Calculated properties

* MnI2, sheet, +2% uniaxial strain along a shortest lattice vector: MS2 electron affinity 3.68 eV